orthorhombic Pt3InSn5 in Imm2, #44 by BEEF-vdW -> net spin moment 0.00 Bohr magnetons per atom
Cs2BaO2 in R-3m by r²SCAN+rVV10 -> shear modulus G 9 GPa, elastic modulus (E) 24 GPa
NaMgSiTeSe2 in C2/m by derived from HSE06, and from the study of doping limits (r²SCAN, against HSE06's band edges) -> Fermi energy range ΔEF between the two doping limits 0.91 eV
monoclinic ZnAl16Sn7O32 in Pm, #6, (2 0 1)-oriented surface by r²SCAN (remark: may be polar) -> surface energy 1.24 J/m^2
monoclinic Li2ZnSnSe2S2 in Pc, #7 by r²SCAN -> volume per atom 23.1 Å3/atom
1T-PdTe2, scheme: MBD-FI, parts: layers by HSE06+TS (on r²SCAN+rVV10's structures) -> exfoliation energy per unit area (HSE06+TS-vdW) 42.1 meV/Å^2
Ni11CuIn2AlTe2 in I4mm by r²SCAN (remark: the magnetic order is undecided) -> largest atom-resolved magnetic moment 0.54 μ_B, saturation magnetization 0.00 T, abs(P(EF)) 0.00 %
tetragonal AgInSiSe4 in I-4, #82 by r²SCAN -> shear modulus G 14 GPa, elastic modulus (E) 36 GPa